r2SCAN run on BeMg3Se2Te2 [Pmm2] finished: mass density = 3.783 g cm⁻³, ⟨d_NN⟩ = 2.562 angstrom, length of lattice vector a = 4.190 angstrom, b-axis lattice constant = 4.232 angstrom, c lattice constant = 12.26 angstrom, average distance from the Mg site to its 4 nearest neighbors = 2.665 angstrom
r2SCAN run on Sn2Mo6O [P-3m1] finished: mass density = 9.866 g cm⁻³, ⟨d_NN⟩ = 2.322 angstrom, length of lattice vector a = 5.743 angstrom, c lattice constant = 4.885 angstrom, mean first-shell distance at the Mo site = 2.165 angstrom
r2SCAN run on AlZn2Y4Cd [R-3m] finished: mass density = 5.455 g cm⁻³, ⟨d_NN⟩ = 3.111 angstrom, length of lattice vector a = 5.125 angstrom, c lattice constant = 25.12 angstrom, average distance from the Cd site to its 14 nearest neighbors = 3.356 angstrom
PBEsol run on GaB4N3P2 [Imm2] finished: mass density = 3.894 g cm⁻³, ⟨d_NN⟩ = 1.711 angstrom, length of lattice vector a = 2.982 angstrom, b-axis lattice constant = 14.77 angstrom, c lattice constant = 4.200 angstrom, average distance from the Ga site to its 2 nearest neighbors = 1.878 angstrom
r2SCAN run on stannite CdAg2GeSe4 finished: mass density = 5.624 g cm⁻³, ⟨d_NN⟩ = 2.487 angstrom, length of lattice vector a = 5.892 angstrom, c lattice constant = 12.19 angstrom, average distance from the Ge site to its 4 nearest neighbors = 2.387 angstrom
r2SCAN run on PbCs2Cl5Br [I4mm] finished: mass density = 4.005 g cm⁻³, ⟨d_NN⟩ = 2.834 angstrom, length of lattice vector a = 7.592 angstrom, c lattice constant = 10.50 angstrom, average distance from the Pb site to its 6 nearest neighbors = 2.577 angstrom
r2SCAN run on Al5MoTi2 [I4/mmm] finished: mass density = 4.400 g cm⁻³, ⟨d_NN⟩ = 2.751 angstrom, length of lattice vector a = 3.890 angstrom, c lattice constant = 16.29 angstrom, average distance from the Mo site to its 12 nearest neighbors = 2.792 angstrom
r2SCAN run on Ga2ZnAgLa [I-4m2] finished: mass density = 7.384 g cm⁻³, ⟨d_NN⟩ = 2.701 angstrom, length of lattice vector a = 4.373 angstrom, c lattice constant = 10.62 angstrom, average distance from the Ag site to its 4 nearest neighbors = 2.604 angstrom
r2SCAN run on Ca2Mg3InZn4 [C222] finished: mass density = 3.964 g cm⁻³, ⟨d_NN⟩ = 2.744 angstrom, length of lattice vector a = 6.108 angstrom, b-axis lattice constant = 11.91 angstrom, c lattice constant = 6.095 angstrom, mean nearest-neighbour (NN) distance of magnesium for a coordination number of 8 = 2.917 angstrom
HSE06 run on ZnCdSi2SbP3 [P1] finished: mass density = 4.217 g cm⁻³, ⟨d_NN⟩ = 2.348 angstrom, length of lattice vector a = 5.670 angstrom, b-axis lattice constant = 5.753 angstrom, c lattice constant = 6.685 angstrom, mean nearest-neighbour (NN) distance of phosphorus for a coordination number of 4 = 2.386 angstrom
PBEsol run on Li4BaSr3P4 [C2/m] finished: mass density = 3.416 g cm⁻³, ⟨d_NN⟩ = 2.746 angstrom, length of lattice vector a = 17.83 angstrom, b-axis lattice constant = 4.381 angstrom, c lattice constant = 7.590 angstrom, conventional unit cell angle β = 115.2 °
r2SCAN run on PdCaN [P4_2/mmc] finished: mass density = 5.345 g cm⁻³, ⟨d_NN⟩ = 2.127 angstrom, length of lattice vector a = 3.817 angstrom, c lattice constant = 6.845 angstrom, average distance from the Pd site to its 2 nearest neighbors = 1.909 angstrom
r2SCAN run on Zr2V3Ir [R-3m] finished: mass density = 8.844 g cm⁻³, ⟨d_NN⟩ = 2.742 angstrom, length of lattice vector a = 5.183 angstrom, c lattice constant = 12.77 angstrom, average distance from the V site to its 12 nearest neighbors = 2.821 angstrom
r2SCAN run on niobium iron antimonide [F-43m], (001)-plane biaxial strain: -2% finished: mass density = 8.894 g cm⁻³, ⟨d_NN⟩ = 2.541 angstrom, minimum first-shell distance around Nb = 2.541 angstrom, longest Nb–X distance (X = first-shell neighbor) = 2.541 angstrom, lattice strain perpendicular to the (001) planes = 1.232 %
r2SCAN run on ZnNiSrGe2 [I4mm] finished: mass density = 6.253 g cm⁻³, ⟨d_NN⟩ = 2.557 angstrom, length of lattice vector a = 4.334 angstrom, c lattice constant = 10.10 angstrom, average distance from the Zn site to its 5 nearest neighbors = 2.655 angstrom
PBEsol run on Cs2KBP2 [I4/mmm] finished: mass density = 2.770 g cm⁻³, ⟨d_NN⟩ = 2.667 angstrom, length of lattice vector a = 5.380 angstrom, c lattice constant = 15.64 angstrom, average distance from the Cs site to its 4 nearest neighbors = 3.433 angstrom
r2SCAN run on AgLi2Y3 [P4/mmm] finished: mass density = 4.266 g cm⁻³, ⟨d_NN⟩ = 3.181 angstrom, length of lattice vector a = 3.692 angstrom, c lattice constant = 11.10 angstrom, average distance from the Li site to its 8 nearest neighbors = 3.229 angstrom
r2SCAN run on Hg2ZnSSe2 [Cmc2_1] finished: mass density = 7.046 g cm⁻³, ⟨d_NN⟩ = 2.457 angstrom, length of lattice vector a = 12.60 angstrom, b-axis lattice constant = 7.229 angstrom, c lattice constant = 6.798 angstrom, average distance from the Zn site to its 4 nearest neighbors = 2.401 angstrom
r2SCAN run on NbCo2Pt [Fm-3m] finished: mass density = 12.11 g cm⁻³, ⟨d_NN⟩ = 2.625 angstrom, length of lattice vector a = 6.061 angstrom, average distance from the Pt site to its 8 nearest neighbors = 2.625 angstrom
r2SCAN run on AuLiCu2 [P4/mmm] finished: mass density = 10.55 g cm⁻³, ⟨d_NN⟩ = 2.596 angstrom, length of lattice vector a = 3.672 angstrom, c lattice constant = 3.865 angstrom, average distance from the Li site to its 12 nearest neighbors = 2.643 angstrom
r2SCAN run on Pb3BaO4 [I4mm], +1.5% [100] uniaxial strain finished: mass density = 8.031 g cm⁻³, ⟨d_NN⟩ = 2.347 angstrom, minimum first-shell distance around Ba = 2.561 angstrom, longest Ba–X distance (X = first-shell neighbor) = 2.561 angstrom, mean strain normal to the load axis = -0.996 %
PBEsol run on NaK2PO4 [I-4] finished: mass density = 2.630 g cm⁻³, ⟨d_NN⟩ = 1.948 angstrom, length of lattice vector a = 5.923 angstrom, c lattice constant = 7.063 angstrom, average distance from the P site to its 4 nearest neighbors = 1.560 angstrom
r2SCAN run on AgCsS [P4/nmm] finished: mass density = 5.366 g cm⁻³, ⟨d_NN⟩ = 2.964 angstrom, length of lattice vector a = 4.536 angstrom, c lattice constant = 8.208 angstrom, average distance from the Cs site to its 13 nearest neighbors = 3.748 angstrom
r2SCAN run on WNb2TaO6 [R3] finished: mass density = 9.516 g cm⁻³, ⟨d_NN⟩ = 2.093 angstrom, length of lattice vector a = 4.844 angstrom, c lattice constant = 16.65 angstrom, mean nearest-neighbour (NN) distance of niobium for a coordination number of 6 = 2.139 angstrom, mean nearest-neighbour (NN) distance of tantalum for a coordination number of 6 = 2.105 angstrom